DFT results

B3LYP-D4/C-PCM with no outer waters run on neutral complex [Mn(C₂H₆O₇P₂)(H₂O)₄] in water, octahedral, sextet, ligand bound by 2 phosphoryl O, protonated at alcohol O and phosphoryl O ×2; ligand, in any protonation state: 1-hydroxyethane-1,1-diphosphonate finished: max. harmonic vib. freq. = 3830 cm-1
B3LYP-D4/C-PCM with no outer waters run on aqueous [MoOF4(OH)]⁻, octahedral, singlet finished: max. harmonic vib. freq. = 3727 cm-1
B3LYP-D4/C-PCM with no outer waters run on aqueous [WOF3(H2O)2], distorted octahedral, doublet finished: max. harmonic vib. freq. = 3819 cm-1
B3LYP-D4/C-PCM with no outer waters run on [Al(HCO₃)(OH)(H₂O)₄]⁺(aq), octahedral, singlet, ligand bound by 1 O, protonated at O; ligand, in any protonation state: carbonate finished: max. harmonic vib. freq. = 3853 cm-1
B3LYP-D4/C-PCM with no outer waters run on neutral complex [ZrCl₄(H₂O)₂] in water, octahedrally coordinated, singlet spin state finished: max. harmonic vib. freq. = 3809 cm-1
B3LYP-D4/C-PCM with no outer waters run on [Hf(OH)₆]²⁻ in aqueous solution, octahedrally coordinated, singlet spin state finished: max. harmonic vib. freq. = 3835 cm-1
B3LYP-D4/C-PCM with no outer waters run on [Cu(C₆H₅O₇)(H₂O)]²⁻ in aqueous solution, roughly tetrahedral, singlet, ligand bound by 1 alcohol OH and 2 carboxyl O, protonated at coordinated alcohol O; ligand, in any protonation state: citrate finished: max. harmonic vib. freq. = 3824 cm-1
B3LYP-D4/C-PCM with no outer waters run on aqueous [Cu(C3H2O4)2(H2O)]²⁻, square pyramidal, doublet, ligand bound by 4 carboxyl O; ligand, in any protonation state: malonate finished: max. harmonic vib. freq. = 3843 cm-1